Simulation summary

Crystal & Case & Functional & Remark & Third-intermediate free energy relative to infinitely separated reactants (non-water ligand added to the metal, bond still intact, T = 25 °C) [kJ/mol] & Gibbs free energy of the fourth transition state (Ti-O bond cleavage) relative to the separated reactants at 25 °C [kJ/mol] & Product-complex free energy at 25 °C, referenced to the free reactants [kJ/mol] \\
\hline
the aqueous cleavage of the Ti-O bond of Ti(OH)F2-OTi(OH)3 (a cluster model of TiO2) by H3PO4 & 3 further explicit waters, etchant at 1 mol/L, a path on which the metal first binds the new group & ωB97M-V/C-PCM//B3LYP-D4 & this method missed its lab check; includes the metal's uptake of water; the metal may hold too few waters; forms with a further bridge, which can be much lower, were left out & -56.7 & -14.2 & -39.5 \\